Simulation summary

* (001) surface of monoclinic WO₃, bare at first, then loaded with 0.9 HBr per nm², surface area of 1.08 nm² per cell: r2SCAN+rVV10 broken back-bond count per simulation cell 0